Computed values

Calculations on Cu substituting for Si at the Σ19 (331)[1-10] symmetric tilt grain boundary in diamond-cubic Si (substituting for Si 1.2 Å from the boundary plane, charge 0, one solute atom per 0.97 nm²) with DFT-r2SCAN (remark: not checked against measurements) yield a segregation energy relative to a substitutional site in bulk Si (negative = favorable segregation) of -0.24 eV.